r²SCAN shifted to the HSE06 gap predicts that MgIn2F8 (#12) has a refractive index n for 589 nm light polarised almost normal to the a–b plane of 1.48, a refractive index along the b axis at 589 nm of 1.49 and an index of refraction at 3° to the a-axis for a wavelength of 589 nm of 1.51.
r²SCAN+U shifted to the HSE06 gap predicts that CaAgCoF6 (#9) has an index of refraction at 32° to the a-axis for a wavelength of 589 nm of 2.06, a n(589 nm) at 32° from c of 2.23 and a refractive index along the b axis at 589 nm of 2.39.
r²SCAN+rVV10 shifted to the HSE06 gap predicts that RbNiThS3 (Cmcm) has a refractive index n along [100] at λ = 589 nm of 2.51, a refractive index along the b axis at 589 nm of 2.21 and an index of refraction for c-polarized light (589 nm) of 2.52.
r²SCAN shifted to the HSE06 gap gives Be3AlH9 (#9) an index of refraction at 63° to the a-axis for a wavelength of 589 nm of 1.77, a refractive index along the b axis at 589 nm of 1.79 and a n(589 nm) at 26° from c of 1.79.
r²SCAN shifted to the HSE06 gap+SOC predicts that K8I3BrCl4 (#166) has a refractive index perpendicular to the c axis at 589 nm of 1.66 and an index of refraction for c-polarized light (589 nm) of 1.67.
r²SCAN+rVV10 shifted to the HSE06 gap predicts that NpOI (#129) has a refractive index perpendicular to the c axis at 589 nm of 2.39 and an index of refraction for c-polarized light (589 nm) of 2.22.
r²SCAN shifted to the HSE06 gap gives Nb4Ir5Sb5 (I-4) a refractive index perpendicular to the c axis at 589 nm of 5.15 and an index of refraction for c-polarized light (589 nm) of 5.12.
r²SCAN shifted to the HSE06 gap gives Ce(TeO3)2 (#14) a refractive index n for 589 nm light polarised almost normal to the a–b plane of 2.32, a refractive index along the b axis at 589 nm of 2.38 and an index of refraction at 5° to the a-axis for a wavelength of 589 nm of 2.40.